First-principles data

crystal; symmetry; theory; lowest ω_opt(Γ) (< 0 if imaginary) [1/cm]
Rb5AgO2Te; P4/mmm; HSE06 hybrid DFT; 44.26